Computed values

* CsRbMgFeH6 (space group P3m1): hybrid DFT (HSE06) cell volume per atom 15.8 Å³/atom
* Pd3Au (space group I4/mmm): MACE-MPA-0 (machine-learned potential) cell volume per atom 16.2 Å³/atom
* CuAl2AsSe2 (space group F222): DFT-PBEsol (remark: doubtful: it relaxed to a cell whose proportions differ from the given one's by over 8%) cell volume per atom 21.9 Å³/atom
* YSiGeTaO8 (space group I-4m2): MACE-MPA-0 (machine-learned potential) cell volume per atom 11.9 Å³/atom